Ti2VSi6(001) surface in No. 21, film thickness 12.9 Å | DFT-PBEsol | surface energy 2.07 J/m2
La5YAg4(110) surface in No. 123, film thickness 7.9 Å | DFT-HSE06 (remark: doubtful: it includes the strain energy of another functional's geometry) | surface energy 0.80 J/m2
Y2NiZn(110) surface in No. 123, film thickness 7.2 Å | HISS (remark: doubtful: it includes the strain energy of another functional's geometry) | surface energy 1.22 J/m2
Fe6Pt5Ni(001) surface in No. 71, film thickness 11.2 Å | EAM (force field) | surface energy 2.71 J/m2
Ru3CoNi2(010) surface in No. 8, film thickness 6.5 Å | DFT-PBEsol | surface energy 3.10 J/m2
CoAg3Cu2(11-20) surface in No. 156, film thickness 8.2 Å | EAM (force field) | surface energy 1.24 J/m2
YIrGe(110) surface in No. 62, film thickness 5.4 Å | MACE-MPA-0 (machine-learned potential) | surface energy 1.55 J/m2
PtNi2Si4(11-20) surface in No. 166, film thickness 7.3 Å | DFT-PBEsol | surface energy 1.76 J/m2
CaLaAgTe3 in P21/m, (010) surface, 10.8 Å film | PBEsol+D3(BJ) (remark: doubtful: it includes the strain energy of another functional's geometry) | surface energy 1.05 J/m2
Ti6SnSb2 in P-62m, (10-10) surface, 18.6 Å film | DFT-HSE06 (remark: doubtful: it includes the strain energy of another functional's geometry) | surface energy 1.70 J/m2
Ti6WIr5(010) surface in No. 65, film thickness 6.4 Å | PET-OMat-S (machine-learned potential) | surface energy 1.90 J/m2
B3 LiCl(110) surface, film thickness 3.8 Å | DFT-HSE06 | surface energy 0.19 J/m2
Cd2HgSSe2(110) surface in No. 36, film thickness 12.8 Å | rev-vdW-DF2 (remark: doubtful: it includes the strain energy of another functional's geometry) | surface energy 0.33 J/m2
Ir2Pt in I4/mmm, (100) surface, 9.6 Å film | DFT-r2SCAN | surface energy 2.75 J/m2
ordered In0.2Ga0.8P(11-20) surface in No. 160, film thickness 7.8 Å | DFT-HSE06 | surface energy 0.76 J/m2
BaMg2AuZn(100) surface in No. 107, film thickness 9.0 Å | DFT-HSE06 (remark: doubtful: it includes the strain energy of another functional's geometry) | surface energy 0.64 J/m2
Ba2PdPH in P21/m, (100) surface, 13.0 Å film | DFT-PBEsol | surface energy 0.22 J/m2
ordered Mg0.5Zn0.5S(010) surface in No. 26, film thickness 20.3 Å | DFT-r2SCAN | surface energy 0.64 J/m2
Mg2Y3(101) surface in No. 123, film thickness 10.9 Å | BEEF-vdW (remark: doubtful: it includes the strain energy of another functional's geometry) | surface energy 1.05 J/m2
CrIr2Pd in R-3m, (10-10) surface, 7.7 Å film | DFT-HSE06 (remark: doubtful: it includes the strain energy of another functional's geometry) | surface energy 2.47 J/m2
BaPd2Ge(11-20) surface in No. 194, film thickness 8.8 Å | vdW-DF3-opt1 (remark: doubtful: it includes the strain energy of another functional's geometry) | surface energy 1.00 J/m2
MgSc4C2S in P-6m2, (11-20) surface, 8.4 Å film | r2SCAN+D3(BJ) | surface energy 1.78 J/m2
SrRh2As2 in I4/mmm, (100) surface, 8.1 Å film | DFT-PBEsol | surface energy 1.01 J/m2
scheelite LuPO4(001) surface, film thickness 13.7 Å | WC (remark: doubtful: it includes the strain energy of another functional's geometry) | surface energy 0.93 J/m2